## the second transition state in the aqueous cleavage of the Mo-O bond of MoO2(OH)-OMoO2OH (a cluster model of MoO3) by F⁻, 3 further explicit waters, etchant at 1 mol/L, a path on which the metal first binds the new group; at this point: Mo-O breaks and H transfer
ωB97M-V/SMD//B3LYP-D4 results
Mo-O Wiberg bond order (bond to the leaving group): 0.06
net atomic charge of the molybdenum centre from intrinsic atomic orbitals: 1.92 e
leaving-oxygen IAO charge: -0.71 e